Lu2Si2O7 in P43212 by DFT (r2SCAN) -> maximum longitudinal piezoelectric coefficient e_33* 0.00 C/m², largest longitudinal piezoelectric charge coefficient 0.0 pC/N, largest shear component of the piezoelectric strain tensor 1.4 pC/N, magnitude of the piezoelectric charge constant under hydrostatic pressure 0.0 pC/N, maximum g_33 over all directions 0.0 mV m/N, square of the maximum thickness-mode electromechanical coupling factor 0.0 %